According to DFT (r2SCAN), Au3In2Ga (Cmcm, no. 63) has a reflectance at 450 nm of 77 %, a reflectance at 550 nm of 76 %, a reflectance at 633 nm of 75 % and a reflectance at 650 nm of 75 %. At the DFT (r2SCAN) level, Ti4ZnSnN2 (P-6m2, no. 187) shows a reflectance at 450 nm of 49 %, a reflectance at 550 nm of 53 %, a reflectance at 633 nm of 54 % and a reflectance at 650 nm of 54 %. According to r2SCAN+rVV10, Ag3ZrBr2Cl6 (C2/m) has a reflectance at 450 nm of 17 %, a reflectance at 550 nm of 12 %, a reflectance at 633 nm of 10 % and a reflectance at 650 nm of 9 %. At the DFT (r2SCAN) level, Ta3Be2 (P4/mbm, no. 127) shows a reflectance at 450 nm of 43 %, a reflectance at 550 nm of 42 %, a reflectance at 633 nm of 52 % and a reflectance at 650 nm of 54 %. At the r2SCAN+rVV10 level, WMo3Te2Se4S2 (P3m1, no. 156) shows a reflectance at 450 nm of 46 %, a reflectance at 550 nm of 44 %, a reflectance at 633 nm of 42 % and a reflectance at 650 nm of 42 %. At the DFT (r2SCAN) level, NdCd (Pm-3m) shows a reflectance at 450 nm of 46 %, a reflectance at 550 nm of 52 %, a reflectance at 633 nm of 54 % and a reflectance at 650 nm of 54 %. According to DFT (r2SCAN), LaCo2Zn (R3m, no. 160) has a reflectance at 450 nm of 53 %, a reflectance at 550 nm of 54 %, a reflectance at 633 nm of 54 % and a reflectance at 650 nm of 54 %. According to DFT (r2SCAN), CaYNi2Ge4 (Amm2) has a reflectance at 450 nm of 41 %, a reflectance at 550 nm of 44 %, a reflectance at 633 nm of 43 % and a reflectance at 650 nm of 43 %. At the DFT (r2SCAN) level, Pd4Pt5Cu (P4/mmm, no. 123) shows a reflectance at 450 nm of 68 %, a reflectance at 550 nm of 73 %, a reflectance at 633 nm of 77 % and a reflectance at 650 nm of 77 %. At the r2SCAN+rVV10 level, LaYBi (I4/mmm, no. 139) shows a reflectance at 450 nm of 40 %, a reflectance at 550 nm of 43 %, a reflectance at 633 nm of 47 % and a reflectance at 650 nm of 48 %. At the DFT (r2SCAN) level, Y5AsSe4 (Immm, no. 71) shows a reflectance at 450 nm of 12 %, a reflectance at 550 nm of 16 %, a reflectance at 633 nm of 60 % and a reflectance at 650 nm of 66 %. At the r2SCAN+rVV10 level, PtAu2Sb6 (P-31m) shows a reflectance at 450 nm of 65 %, a reflectance at 550 nm of 70 %, a reflectance at 633 nm of 66 % and a reflectance at 650 nm of 66 %. According to r2SCAN+U+rVV10, Fr2VI6 (R-3m, no. 166) has a reflectance at 450 nm of 16 %, a reflectance at 550 nm of 14 %, a reflectance at 633 nm of 10 % and a reflectance at 650 nm of 10 %. According to DFT (r2SCAN), Hf2NiPdCu2Al2 (P-4m2, no. 115) has a reflectance at 450 nm of 37 %, a reflectance at 550 nm of 41 %, a reflectance at 633 nm of 51 % and a reflectance at 650 nm of 53 %. At the DFT (r2SCAN) level, BaMg6In6 (Immm, no. 71) shows a reflectance at 450 nm of 75 %, a reflectance at 550 nm of 74 %, a reflectance at 633 nm of 72 % and a reflectance at 650 nm of 72 %. According to DFT (r2SCAN), Nb4SiSb2 (I4/mcm, no. 140) has a reflectance at 450 nm of 49 %, a reflectance at 550 nm of 53 %, a reflectance at 633 nm of 52 % and a reflectance at 650 nm of 53 %.